DFT results

PBE0 run on La2NiCdO6 [R3], R3 order with 43% unlike pairs (remark: doubtful: it includes the strain energy of another functional's geometry) finished: ΔE relative to the R-3 ordered structure (57% unlike pairs) = 79.97 meV/atom